DFT results

Formula	Symmetry	Theory	Lowest optical phonon at the zone centre (negative if imaginary) [cm⁻¹]
trigonal Co2CuAl	P3m1, trigonal	EAM (force field)	78.39